clean, distorted cubic TaN(100) surface, surface Ta atom (bonded to 5 N, and to Cl of the adsorbate; 0.7 Å below the adsorbate-free surface's top heavy atom; one of 2 alike) beside intact adsorbed ZrCl4, adsorbed at an areal density of 0.65/nm² / PBEsol ΔSCF on r2SCAN+rVV10 geometries (remark: its lab check passed, but had no case like this; the thin slab distorts; the surface is metastable, as it has a lower form; the slab is probably too thin, so it may be 0.4 eV off) / Ta 4f7/2 core-level shift with respect to the substrate line: 0.01 eV
amorphous InGaZnO4 surface at a coverage of 6.9 OH per nm², Ta atom (in C8H20N2OTa; bonded to 2 N and O, and to 3 O of the surface) of the adsorbed product of the step O-Ta(NtBu)(NEt2)2* + H2O → O-Ta(NtBu)(NEt2)(OH)* + HNEt2 (earlier: Ta(NtBu)(NEt2)3 binds at O-H and loses NEt2 as HNEt2), adsorbed at an areal density of 0.86/nm² / PBEsol ΔSCF on r2SCAN+rVV10 geometries (remark: not checked against measurements; one small patch, and a learned potential made the glass; the surface is metastable, as it has a lower form; the product may have lower forms; less sure for a transition metal in a compound) / core-level Ta 4f7/2 binding-energy shift (relative to Ta bonded to 4 N in gaseous Ta(NtBu)(NEt2)3): 0.05 eV